Computed values

adsorbed CH3F on alpha-cristobalite SiO2(101), 4.9 single SiOH/nm², molecularly adsorbed at 0.61 per nm²
functional: HSE06-D3//r2SCAN+rVV10
remark: the same calculation in r2SCAN+rVV10 missed its lab check
ΔE_ads (negative means binding): -0.37 eV

PO on Ni/Si-terminated NiSi(111)
functional: rev-vdW-DF2
q_Bader(ads): -1.32 e
change in work function due to adsorption of one adsorbate per 1.16 nm²: 0.13 eV
highest harmonic vibrational frequency of the adsorbate: 666 1/cm

gaseous Cu(dmap)2, name: bis(1-dimethylamino-2-propoxo)copper
functional: PBE0-D3(BJ)//ωB97X-D3(BJ)
remark: not checked against measurements
vertical ionization energy: 6.85 eV
adiabatic ionization potential: 6.48 eV
adiabatic electron affinity (rearranged anion): 0.79 eV

near-interface Si dangling bond (three Si–C back bonds) in polar-face 4H-SiC/SiO2 after O addition, Si-face (0001) 4H-SiC under study at interface 1 with SiO2, defect depth 0.8 Å in the 4H-SiC
functional: TASK
remark: one site in one model; one charge is only metastable; a lower structure may be missing; the passivant also bonds to other atoms; the defect moves or rebonds away from this site; the same calculation in HSE06 missed its lab check
+1/-1 trap level above the valence band edge of 4H-SiC: -0.06 eV

Si2Cl6* → SiCl2SiCl3* + Cl* on the Si-terminated TaSi2(10-12) surface
functional: rev-vdW-DF2
remark: this method missed its lab check
activation energy from the adsorbed reactant: 0.31 eV
apparent activation energy relative to the gas-phase reactant: -0.21 eV

gas-phase dissociative electron attachment e⁻ + MgH(vinyl) → Mg(vinyl) + H⁻
functional: CCSD(T)//ωB97X-D3(BJ)
remark: not checked against measurements
thermochemical threshold E_th(0 K): 2.27 eV

gaseous BuPO3H2⁻, doublet, anion of: butylphosphonic acid
functional: ωB97X-D3(BJ)
remark: more diffuse functions might bind the anion more; the ion is at best metastable
d(C-H): 1.103 Å
bonded C–C distance: 1.529 Å
d(C-P): 1.804 Å
smallest phosphorus-oxygen bond distance: 1.471 Å
longest P-O bond: 1.593 Å
d(O-H): 0.991 Å

RhF5···HF product complex formed by gas-phase abstraction from RhF6 by atomic hydrogen, S = 1
functional: ωB97M-V//ωB97X-D3(BJ)
remark: not checked against measurements
ΔH_298 with respect to the isolated reactants: -489.2 kJ/mol